Calculated properties

cubic AgAuSrBa (F-43m) by HISS => lowest Γ-point phonon frequency excluding acoustic modes (imaginary reported as negative) 41.92 cm-1
shcherbinaite (V2O5), -0.5% biaxial strain in the (001) plane by MACE-MPA-0 (machine-learned potential) => elastic strain energy 0.489 meV/atom, average in-plane stress (tensile positive) -1.091 GPa
argutite (GeO2) by r2SCAN (remark: doubtful: two programs disagree under PBEsol) => calculated electronic band gap 2.5 eV [experiment: band gap = 4.68 eV (rutile)]
orthorhombic Mo9VTi2 (Immm) by PBEsol => compression modulus 245 GPa